First-principles data

magnesium oxide, substitutional N on the O site, charge +2, spin 1/2, about C2v symmetry, nucleus: Mg with 6 O at 2.04 to 2.29 Å, 3.06 Å from the atom with the most spin, mean of 2 alike / DD-PBE0 on HSE06 geometries (remark: this charge is never the stable one; the isotropic part lacks core polarization) / isotropic ²⁵Mg hyperfine coupling a -1.46 MHz / axial ²⁵Mg hyperfine coupling b (A∥ = a + 2b) -0.31 MHz